DFT results

Ge$_5$SiN$_8$ (F$\bar{4}$3m, no. 216), +1.5% (111) biaxial strain, out-of-plane dimension fixed
functional: PET-OMat-S (machine-learned potential)
E(ε) − E(0): 7.851 meV per atom
average of the two in-plane principal stresses (tension taken as positive): 8.220 GPa

TiAg (Pmma, no. 51), under biaxial strain of +2.4% in the (010) plane
functional: GGA-PBEsol
remark: doubtful
E(ε) − E(0): 11.79 meV per atom

anti-K2NiF4-type Ca$_4$Bi$_2$O, +4.5% [100]/[001] shear strain
functional: PET-OMat-S (machine-learned potential)
E(ε) − E(0): 4.305 meV per atom
shear stress component: 1.139 GPa

Mg$_4$Si$_3$GeN$_8$ (P1, no. 1), uniaxially strained by +2.4% along [010]
functional: GGA-PBEsol
E(ε) − E(0): 4.460 meV per atom
applied uniaxial stress (σ > 0 for tension): 5.523 GPa

chalcopyrite-type CuPN$_2$, under biaxial strain of -2.4% in the (110) plane
functional: r²SCAN
E(ε) − E(0): 15.17 meV per atom
average of the two in-plane principal stresses (tension taken as positive): -10.78 GPa

theta-Al$_2$O$_3$, +2.4% strain along the [100] axis, no transverse cell relaxation
functional: rigid-ion Morse (force field)
E(ε) − E(0): 4.429 meV per atom
applied uniaxial stress (σ > 0 for tension): 6.536 GPa

Ba$_2$LaTaO$_6$ (C2/m, no. 12), under biaxial strain of -1% in the (001) plane
functional: GGA-PBEsol
E(ε) − E(0): 1.722 meV per atom
average of the two in-plane principal stresses (tension taken as positive): -1.753 GPa

CaPtAs2O8 (C2/m), +1% biaxial strain in the (001) plane
functional: r²SCAN+SOC
E(ε) − E(0): 1.013 meV per atom
average of the two in-plane principal stresses (tension taken as positive): 1.241 GPa

Bi$_2$OS$_2$ (P4/nmm, no. 129), under biaxial strain of +3% in the (001) plane
functional: vdW-DF-C09
E(ε) − E(0): 20.50 meV per atom
average of the two in-plane principal stresses (tension taken as positive): 4.770 GPa

Cd$_2$HgSeTe$_2$ (Cm, no. 8), +2.25% [001]/[010] shear strain
functional: r²SCAN
E(ε) − E(0): 1.073 meV per atom
shear stress component: 0.461 GPa

Al$_4$PAs$_3$ (P$\bar{4}$m2, no. 115), under biaxial strain of +3% in the (001) plane
functional: r²SCAN
E(ε) − E(0): 14.67 meV per atom
average of the two in-plane principal stresses (tension taken as positive): 3.419 GPa

In$_6$PSb$_5$ (C222, no. 21), +6.75% [100]/[010] shear strain
functional: Hartree-Fock
E(ε) − E(0): 21.72 meV per atom
shear stress component: 2.922 GPa

Pt3Ag2Cu (P-3m1), +2% uniaxial strain along [11-20]
functional: PET-MAD-S 1.6 (machine-learned potential)
E(ε) − E(0): 3.670 meV per atom
applied uniaxial stress (σ > 0 for tension): 3.653 GPa

AuCu3Zn4 (P4/mmm), +3% shear strain between [100] and [001]
functional: PET-OMat-S (machine-learned potential)
E(ε) − E(0): 2.436 meV per atom
shear stress component: 1.893 GPa

Sn$_3$Si$_2$ (Imm2, no. 44), uniaxially strained by -1% along [010]
functional: HSE12s
E(ε) − E(0): 0.956 meV per atom
applied uniaxial stress (σ > 0 for tension): -1.075 GPa

MgCu2SiS4 (Pmn21), +1.5% biaxial strain in the (001) plane, other dimensions held
functional: LDA
E(ε) − E(0): 4.799 meV per atom
average of the two in-plane principal stresses (tension taken as positive): 2.743 GPa

BeHg3TeS3 (R3m), -2.4% uniaxial strain along [1-100], other dimensions held
functional: r²SCAN
E(ε) − E(0): 3.501 meV per atom
applied uniaxial stress (σ > 0 for tension): -1.911 GPa

Ruddlesden-Popper Ba$_2$SnO$_4$, under biaxial strain of -0.8% in the (001) plane
functional: GGA-PBEsol
E(ε) − E(0): 1.312 meV per atom
average of the two in-plane principal stresses (tension taken as positive): -1.650 GPa

Ti$_2$Sn$_2$Te$_3$SSe$_4$ (P1, no. 1), +1.2% [010]/[001] shear strain
functional: GGA-PBEsol
E(ε) − E(0): 0.128 meV per atom
shear stress component: 0.114 GPa

Ta$_2$O$_5$ (Cmmm, no. 65), +3% [001]/[100] shear strain
functional: CHGNet 0.3.0 (machine-learned potential)
E(ε) − E(0): 1.839 meV per atom
shear stress component: 1.389 GPa

CdAlGaSe$_3$Te (P1, no. 1), under biaxial strain of +1.5% in the (100) plane
functional: r²SCAN+SOC
E(ε) − E(0): 2.664 meV per atom
average of the two in-plane principal stresses (tension taken as positive): 1.004 GPa

Pb3CdTe4 (Pmmm), +1% biaxial strain in the (001) plane
functional: PET-OMAD-S (machine-learned potential)
E(ε) − E(0): 1.437 meV per atom
average of the two in-plane principal stresses (tension taken as positive): 0.709 GPa

A15 Nb$_3$Au, +1% (110) biaxial strain, out-of-plane dimension fixed
functional: PET-MAD-S 1.6 (machine-learned potential)
E(ε) − E(0): 3.632 meV per atom
average of the two in-plane principal stresses (tension taken as positive): 3.211 GPa

LiAgGa$_2$Te$_4$ (I$\bar{4}$, no. 82), uniaxially strained by +3.6% along [110]
functional: r²SCAN
E(ε) − E(0): 4.606 meV per atom
applied uniaxial stress (σ > 0 for tension): 1.324 GPa